DFT results

Within r2SCAN+rVV10, the reaction O-H* + O-In(OH)2* → (O)2In(OH)* + H2O (condensation; following O-H* + InMe3 → O-InMe2* + CH4 and then O-InMe2* + H2O → O-InMe(OH)* + CH4 and then O-InMe(OH)* + H2O → O-In(OH)2* + CH4; the grafted In is bonded to one O and one OH of the surface) on OH-functionalized amorphous SiO2 (4.1 groups/nm²) (simulation cell of area 1.45 nm²) (remark: one patch of a glass that a learned potential made) is found to have a pre-reaction HOMO level of the slab relative to E_vac of -7.63 eV, a slab LUMO energy relative to vacuum before the reaction step of -2.72 eV and a transition-state shift in the cell's outward dipole with respect to the surface before the reaction step of 0.15 e Å.

The etch step (*Si)2(*SiH)SiI + HI(g) → (*Si)(*SiH)SiI2 + *SiH (HI breaking the Si-Si back bond) on Si(100)-(2×1), with one H on each dimer atom (1.18 nm² cell) was studied in r2SCAN+rVV10 (remark: its k-points omit Γ, so the gap may be too wide), where its E_HOMO (slab, before reaction, vs. vacuum) equals -5.44 eV and its lowest unoccupied level of the slab relative to the vacuum level before reaction equals -3.76 eV.

The reaction N-H* + Si(OMe)4 → N-Si(OMe)3* + MeOH (first ligand exchange) on β-Si3N4(0001) terminated with 6.0 NH2 and 6.0 NH groups per nm² (simulation cell of area 1.50 nm²) was studied in r2SCAN+rVV10, where its vacuum-referenced highest occupied level of the reacted slab once any volatile product has desorbed equals -4.34 eV, its E_LUMO of the reacted slab vs. vacuum (any gas-phase product removed) equals -0.57 eV and its reaction-induced change in the cell's outward surface dipole, with any gaseous byproduct removed, relative to the surface before the step equals -0.08 e Å.